Calculated properties

PdAuAgSn (R-3m) was studied in MACE-MPA-0 (machine-learned potential), where its C11 equals 119.1 GPa, its C12 equals 96.27 GPa, its C13 equals 72.82 GPa, its C33 equals 135.7 GPa and its C44 equals 6.70 GPa.

Fe2Co2PtNi (P4mm, no. 99) was studied in SevenNet-0 (machine-learned potential), where its C11 equals 162.0 GPa, its C12 equals 173.9 GPa, its C13 equals 168.2 GPa, its C33 equals 203.2 GPa and its C44 equals 87.47 GPa.